Simulation summary

rev-vdW-DF2 predicts that the reaction Mo((CH3)3CN)2(N(CH3)2)2* → Mo((CH3)3CN)2(N(CH3)2)* + N(CH3)2* on Mo(110) precovered with 2.3 (CH3)3CN per nm² (lateral cell area: 1.75 nm²) has a Mo-N separation at the saddle point for the dissociating bond of 2.50 Å, a magnitude of the imaginary frequency at the transition state in the rigid-slab approximation of 187 cm^-1, a net adsorbate charge at the transition state from Bader analysis of -1.01 e and a ZPVE correction to the forward barrier height of -0.05 eV.